Simulation summary

formula; space group; case; theory; remark; net spin moment of the cell [μB]
monoclinic pentavanadium octasulfide; C2/m; substitutional molybdenum on the vanadium site (site 2 of 3), 1 in 10; r2SCAN+D3(BJ); doubtful: the cells may be in different spin or electronic states, so their differences needn't come from the stated change; 13